Simulation summary

Crystal, System, Method, Remark, Result
amorphous SiO2 with 4.1 OH per 100 Å² of surface, "reaction O-H* + Ru(tmm)(CO)3 → O-Ru(CO)3(tmm·H)* (Ru(tmm)(CO)3 = tricarbonyl(trimethylenemethane)ruthenium) at a full inhibitor layer of butyltrihydroxysilane (bound by Si(nBu)(OH)3 + H* → SiC4H11O2* + H2O; 2.8 per nm²), less one molecule per cell,, 10 Pa gas pressure, 1.45 nm² cell", transition-state theory on rev-vdW-DF2//r2SCAN+rVV10, "not checked against measurements; one patch of a glass that a learned potential made; the product can fall back, so it assumes a further step that takes 1 s; the slab has a lower form; with estimated vibrations", "log10 of the net rate per site in s⁻¹, ignoring competing reactions (150 °C) -10.8; log10 of the net rate per site in s⁻¹, ignoring competing reactions (250 °C) -11.5; log10 of the net rate per site in s⁻¹, ignoring competing reactions (350 °C) -11.9"
bare Pt(111), "reaction Hf(NMe2)4 → C8H23HfN4* + H* (by C-H scission; Hf(NMe2)4 = tetrakis(dimethylamido)hafnium) at a full inhibitor layer of aniline (bound by aniline → aniline*; 1.8 per nm²), 1.67 nm² cell, gas at 10 Pa", transition-state theory on rev-vdW-DF2//r2SCAN+rVV10, not checked against measurements; assumes that the H is carried off; with estimated vibrations, "log10 of the net rate per site in s⁻¹, ignoring competing reactions (150 °C) -5.2; log10 of the net rate per site in s⁻¹, ignoring competing reactions (250 °C) -5.3; log10 of the net rate per site in s⁻¹, ignoring competing reactions (350 °C) -5.4"
Ru(0001) (clean surface), "reaction Hf(NEtMe)4 → Hf(NEtMe)3* + NEtMe* (Hf(NEtMe)4 = tetrakis(ethylmethylamido)hafnium) at a full inhibitor layer of acetylacetone (enol) (bound by Hacac → C5H7O2* + ½ H2; 2.5 per nm²), less one molecule per cell,, 10 Pa gas pressure, 1.57 nm² cell", transition-state theory on rev-vdW-DF2//r2SCAN+rVV10, "not checked against measurements; from a constrained structure, not a true saddle; other bonds change too; the product can fall back, so it assumes a further step that takes 1 s; with estimated vibrations", "log10 of the net rate per site in s⁻¹, ignoring competing reactions (150 °C) -15.2; log10 of the net rate per site in s⁻¹, ignoring competing reactions (250 °C) -16.2; log10 of the net rate per site in s⁻¹, ignoring competing reactions (350 °C) -16.8"
amorphous Al2O3 with 7.2 OH per 100 Å² of surface, "reaction acetone → acetone* (bound by its C and its O), 10 Pa gas pressure, 1.11 nm² cell", transition-state theory on rev-vdW-DF2//r2SCAN+rVV10, "this method missed its lab check on sticking probabilities; a lower path may exist; includes a surface proton's move; one patch of a glass that a learned potential made; the product can fall back, so it assumes a further step that takes 1 s; the slab has a lower form", "log10 of the net rate per site in s⁻¹, ignoring competing reactions (150 °C) -8.6; log10 of the net rate per site in s⁻¹, ignoring competing reactions (250 °C) -9.9; log10 of the net rate per site in s⁻¹, ignoring competing reactions (350 °C) -10.8; log10 of the net rate per site in s⁻¹, ignoring competing reactions (450 °C) -11.4"
bare Mo(110), "reaction [C6H17N2Si]* + Mo(MeCp)(CO)2(NO) → [C6H17N2Si]Mo(MeCp)(CO)(NO)* + CO (Mo(MeCp)(CO)2(NO) = dicarbonyl(methylcyclopentadienyl)(nitrosyl)molybdenum) at a full inhibitor layer of bis(dimethylamino)dimethylsilane (bound by SiMe2(NMe2)2 → SiC6H17N2* + ½ H2; 2.0 per nm²), 1.54 nm² cell, gas at 10 Pa", transition-state theory on rev-vdW-DF2//r2SCAN+rVV10, not checked against measurements; an unconfirmed saddle; the separated products may be too high; with estimated vibrations, "log10 of the net rate per site in s⁻¹, ignoring competing reactions (150 °C) -25.3; log10 of the net rate per site in s⁻¹, ignoring competing reactions (250 °C) -21.4; log10 of the net rate per site in s⁻¹, ignoring competing reactions (350 °C) -18.7"
amorphous HfO2 with 6.7 OH per 100 Å² of surface, "reaction [C6H6N]* + MoO2Cl2 → Cl* + [C6H6N]MoO2Cl at a full inhibitor layer of aniline (bound by aniline + OH* → C6H6N* + H2O; 4.2 per nm²), 10 Pa gas pressure, 1.19 nm² cell", transition-state theory on r2SCAN+rVV10, not checked against measurements; an unconfirmed saddle; in the adsorbed product the ligand only bridges to the surface; one patch of a glass that a learned potential made; with estimated vibrations, "log10 of the net rate per site in s⁻¹, ignoring competing reactions (250 °C) -4.1; log10 of the net rate per site in s⁻¹, ignoring competing reactions (400 °C) -3.7; log10 of the net rate per site in s⁻¹, ignoring competing reactions (550 °C) -3.3"
amorphous Si3N4 with 4.3 NH2 and 4.3 NH per nm², "reaction [CHO2]* + Ru(tmm)(CO)3 → [CHO2]Ru(tmm)(CO)2* + CO (Ru(tmm)(CO)3 = tricarbonyl(trimethylenemethane)ruthenium) at a full inhibitor layer of HCOOH (bound by HCOOH + NH2* → CHO2* + NH3; 4.3 per nm²), 1.16 nm² cell, gas at 10 Pa", transition-state theory on rev-vdW-DF2//r2SCAN+rVV10, not checked against measurements; an unconfirmed saddle; its edge-sharing tetrahedra may be unusually reactive; one patch of a glass that a learned potential made; the slab has a lower form; with estimated vibrations, "log10 of the net rate per site in s⁻¹, ignoring competing reactions (150 °C) -16.4; log10 of the net rate per site in s⁻¹, ignoring competing reactions (250 °C) -13.3; log10 of the net rate per site in s⁻¹, ignoring competing reactions (350 °C) -11.2"
Cu(111) (clean surface), "reaction BuCN → C5H8N* + H* (by C-H scission; BuCN = pentanenitrile), 10 Pa gas pressure, 0.88 nm² cell", transition-state theory on r2SCAN+rVV10, this method missed its lab check on sticking probabilities; assumes that the H is carried off, "log10 of the net rate per site in s⁻¹, ignoring competing reactions (150 °C) -1.4; log10 of the net rate per site in s⁻¹, ignoring competing reactions (250 °C) -1.1; log10 of the net rate per site in s⁻¹, ignoring competing reactions (350 °C) -0.8; log10 of the net rate per site in s⁻¹, ignoring competing reactions (450 °C) -0.6"
bare W(110), "reaction [C4H7O]* + Hf(NMe2)4 → NMe2* + [C4H7O]Hf(NMe2)3* (Hf(NMe2)4 = tetrakis(dimethylamido)hafnium) at a full inhibitor layer of butanal (bound by butanal → C4H7O* + ½ H2; 4.0 per nm²), 1.48 nm² cell, gas at 10 Pa", transition-state theory on r2SCAN+rVV10, "not checked against measurements; from a constrained structure, not a true saddle; the final products' energy is unknown; with estimated vibrations", "log10 of the net rate per site in s⁻¹, ignoring competing reactions (150 °C) -42.2; log10 of the net rate per site in s⁻¹, ignoring competing reactions (250 °C) -35.5; log10 of the net rate per site in s⁻¹, ignoring competing reactions (350 °C) -30.8"
"Co native oxide surface model: wurtzite CoO(0001), 5.7 OH/nm², all bridging", "reaction Ru(tmm)(CO)3 → Ru(tmm)(CO)2* + CO (Ru(tmm)(CO)3 = tricarbonyl(trimethylenemethane)ruthenium) at a full inhibitor layer of acetylacetone (enol) (bound by Hacac + OH* → C5H7O2* + H2O; 2.8 per nm²), less one molecule per cell,, 10 Pa gas pressure, 1.40 nm² cell", transition-state theory on rev-vdW-DF2//r2SCAN+rVV10, "not checked against measurements; from a constrained structure, not a true saddle; this method nearly closes the oxide's gap; with estimated vibrations", "log10 of the net rate per site in s⁻¹, ignoring competing reactions (150 °C) -15.9; log10 of the net rate per site in s⁻¹, ignoring competing reactions (250 °C) -13.0; log10 of the net rate per site in s⁻¹, ignoring competing reactions (350 °C) -11.0"
pristine TiN(100), "reaction RuO4 → RuO3* + O* at a full inhibitor layer of pyrrole (bound by pyrrole → C4H4N* + ½ H2; 3.9 per nm²), less one molecule per cell,, 10 Pa gas pressure, 1.78 nm² cell", transition-state theory on optB88-vdW//r2SCAN+rVV10, "not checked against measurements; an unconfirmed saddle; other bonds change too; the inhibitors move aside, over an unknown barrier; with estimated vibrations", "log10 of the net rate per site in s⁻¹, ignoring competing reactions (150 °C) 4.3; log10 of the net rate per site in s⁻¹, ignoring competing reactions (250 °C) 4.3; log10 of the net rate per site in s⁻¹, ignoring competing reactions (350 °C) 4.2"
Si(100)-(2×1):Cl with one Cl per dimer atom, "reaction Cl* + aniline → NHPh* + HCl, 10 Pa gas pressure, 1.18 nm² cell", transition-state theory on rev-vdW-DF2//r2SCAN+rVV10, this method missed its lab check on sticking probabilities; the saddle may be that of another motion, "log10 of the net rate per site in s⁻¹, ignoring competing reactions (150 °C) -6.8; log10 of the net rate per site in s⁻¹, ignoring competing reactions (250 °C) -5.7; log10 of the net rate per site in s⁻¹, ignoring competing reactions (350 °C) -5.0; log10 of the net rate per site in s⁻¹, ignoring competing reactions (450 °C) -4.4"
amorphous MoO3 with 4.1 OH per nm² (a model of molybdenum's native oxide), "reaction OH* + AcOH → OAc* + H2O (AcOH = acetic acid), 1.46 nm² cell, gas at 10 Pa", transition-state theory on optB88-vdW//r2SCAN+rVV10, r2SCAN+rVV10 missed its lab check on sticking probabilities; a lower path may exist; one patch of a glass that a learned potential made, "log10 of the net rate per site in s⁻¹, ignoring competing reactions (150 °C) 3.5; log10 of the net rate per site in s⁻¹, ignoring competing reactions (250 °C) 3.2; log10 of the net rate per site in s⁻¹, ignoring competing reactions (350 °C) 2.7; log10 of the net rate per site in s⁻¹, ignoring competing reactions (450 °C) 2.2"
"amorphous Si2N2O with 1.7 NH2, 3.4 OH and 3.4 NH per nm²", "reaction O-[C3H9Si]* + MoO2Cl2 → O-MoOCl2(O[C3H9Si])* at a full inhibitor layer of (dimethylamino)trimethylsilane (bound by SiMe3(NMe2) + H* → SiC3H9* + C2H7N; 2.5 per nm²), less one molecule per cell,, 1.18 nm² cell, gas at 10 Pa", transition-state theory on rev-vdW-DF2//r2SCAN+rVV10, "not checked against measurements; an unconfirmed saddle; its edge-sharing tetrahedra may be unusually reactive; one patch of a glass that a learned potential made; the product can fall back, so it assumes a further step that takes 1 s; the slab has a lower form; with estimated vibrations", "log10 of the net rate per site in s⁻¹, ignoring competing reactions (250 °C) -14.2; log10 of the net rate per site in s⁻¹, ignoring competing reactions (400 °C) -13.5; log10 of the net rate per site in s⁻¹, ignoring competing reactions (550 °C) -13.7"